Simulation summary

gaseous Ti(NCO)(NMe2)2 (name: bis(dimethylamido)(isocyanato)titanium) was studied in ωB97M-V//ωB97X-D3(BJ) (remark: not checked against measurements), where its adiabatic electron affinity equals 0.70 eV.

Within r2SCAN-D4//ωB97X-D3(BJ), gaseous CoH(iPr-amd) (name: (N,N'-diisopropylacetamidinato)hydridocobalt) (remark: not checked against measurements) is found to have an adiabatic electron affinity of 0.82 eV and an anion vertical detachment energy of 1.21 eV.

Within CCSD(T)//ωB97X-D3(BJ), gaseous MoH2Cl4 (name: tetrachlorodihydridomolybdenum) (remark: not checked against measurements; the neutral has a lower form; this method's vertical and adiabatic electronic energies are in an impossible order, so at least one is poor) is found to have an adiabatic electron affinity (the anion is rearranged) of 4.00 eV.

Within B2GP-PLYP-D3(BJ)//ωB97X-D3(BJ), gaseous Hf(NMe2)3(O2CH) (name: tris(dimethylamido)(formato)hafnium) (remark: not checked against measurements; the ion is at best metastable) is found to have an adiabatic electron affinity of -0.20 eV and an anion vertical detachment energy of 1.45 eV.

gaseous CuClBr (name: bromochlorocopper) was studied in PBE0-D3(BJ)//ωB97X-D3(BJ) (remark: the double hybrid and the other functionals disagree), where its adiabatic electron affinity equals 3.94 eV.

gaseous Ni(CO)(PF3) (name: carbonyl(trifluorophosphine)nickel) was studied in CCSD(T)//ωB97X-D3(BJ) (remark: not checked against measurements; spin-contaminated), where its adiabatic electron affinity equals 0.63 eV and its anion vertical detachment energy equals 0.93 eV.

Within r2SCAN-D4//ωB97X-D3(BJ), gaseous TiCl4(AsH3) (name: (arsine)tetrachlorotitanium) (remark: not checked against measurements) is found to have an adiabatic electron affinity (the anion is in loosely held pieces) of 2.55 eV and an anion vertical detachment energy (the anion is in loosely held pieces) of 2.87 eV.

Within ωB97M-V//ωB97X-D3(BJ), gaseous Ta(CH2SiMe3)Cl3 (name: trichloro(trimethylsilylmethyl)tantalum) (remark: not checked against measurements; a ground state's spin is unsure) is found to have an adiabatic electron affinity of 1.52 eV.

gaseous ReCl (name: rhenium monochloride) was studied in CCSD(T)//ωB97X-D3(BJ) (remark: not checked against measurements; includes a large, rough spin-orbit shift; a ground state's spin is unsure; this method's vertical and adiabatic electronic energies are in an impossible order, so at least one is poor), where its adiabatic electron affinity equals 1.72 eV.

gaseous Mo(MeCp) (name: (methylcyclopentadienyl)molybdenum) was studied in r2SCAN-D4//ωB97X-D3(BJ), where its adiabatic electron affinity equals 1.03 eV.

gaseous SF4Br (name: bromotetrafluorosulfur) was studied in B2GP-PLYP-D3(BJ)//ωB97X-D3(BJ) (remark: not checked against measurements; a species has a lower, rearranged form; the neutral has a lower form; this method's vertical and adiabatic electronic energies are in an impossible order, so at least one is poor), where its adiabatic electron affinity equals 4.85 eV.

gaseous MgCp(SiMe3) (name: (cyclopentadienyl)(trimethylsilyl)magnesium) was studied in PBE0-D3(BJ)//ωB97X-D3(BJ) (remark: not checked against measurements; the ion is at best metastable), where its adiabatic electron affinity equals 0.08 eV and its anion vertical detachment energy equals 0.59 eV.

Within ωB97M-V//ωB97X-D3(BJ), gaseous Sb(SMe)2 (name: bis(methanethiolato)antimony) (remark: not checked against measurements) is found to have an adiabatic electron affinity of 1.80 eV.

Within B2GP-PLYP-D3(BJ)//ωB97X-D3(BJ), gaseous MnCp(CO)(NCMe) (name: (acetonitrile)(carbonyl)(cyclopentadienyl)manganese) (remark: not checked against measurements; a ground state's spin is unsure; spin-contaminated; the ion may have a lower form) is found to have an adiabatic electron affinity (the anion is rearranged) of 0.73 eV.

gaseous TaCl4(NCMe) (name: (acetonitrile)tetrachlorotantalum) was studied in ωB97M-V//ωB97X-D3(BJ) (remark: not checked against measurements), where its adiabatic electron affinity (the anion is rearranged) equals 2.67 eV.

gaseous Hf(NMe2)3(OSiH3) (name: tris(dimethylamido)(siloxo)hafnium) was studied in r2SCAN-D4//ωB97X-D3(BJ) (remark: not checked against measurements; the ion is at best metastable), where its adiabatic electron affinity equals -0.45 eV and its anion vertical detachment energy equals 0.89 eV.

gaseous SbCl(NHtBu) (name: (tert-butylamido)chloroantimony) was studied in ωB97M-V//ωB97X-D3(BJ) (remark: not checked against measurements), where its adiabatic electron affinity equals 1.56 eV.

Within CCSD(T)//ωB97X-D3(BJ), gaseous B(CF3)2 (name: bis(trifluoromethyl)boron) (remark: not checked against measurements; a ground state's spin is unsure) is found to have an adiabatic electron affinity of 2.13 eV and an anion vertical detachment energy of 2.52 eV.

Within B2GP-PLYP-D3(BJ)//ωB97X-D3(BJ), gaseous Zr(OMe)4(SMe2) (name: (dimethyl sulfide)tetramethoxozirconium) (remark: not checked against measurements; more diffuse functions might bind the anion more; the ion is at best metastable) is found to have an adiabatic electron affinity of -0.62 eV and an anion vertical detachment energy of 0.18 eV.